SevenNet-0+D3(BJ) (machine-learned potential) gives Ga3AlIn2N6 (space group P31m) a formation energy from the elements of -0.54 eV per atom.